| Compound | Space group | Theory | E_f [eV atom⁻¹] |
|---|---|---|---|
| CuW8N12 | P312 | DFT (r2SCAN) | -0.43 |
| Sr7H12F2 | P-6 | DFT (r2SCAN) | -1.11 |
| NaU2N3 | P63/mmc | DFT (r2SCAN) | -1.26 |
| OsIn2Ga | P42/mnm | r2SCAN+rVV10 | -0.13 |